{"formula": "orthorhombic In2AlN3", "sg": "Cmc21", "case": "(100) in-plane biaxial strain of -1.6%", "xc": "revPBE+D3(BJ)", "cell volume per atom [A^3/atom]": 14}